First-principles data

MoIr2Al (P4/mmm), (110) surface, 6.0 Å film; rev-vdW-DF2; work function φ 5.1 eV